rev-vdW-DF2 predicts that the reaction N(CH3)3* → CH3N(CH2)CH3* + H* on Al-terminated Ni2Al3(10-11) (remark: not checked against measurements) has a reaction energy for separately adsorbed reactants and products of -0.57 eV.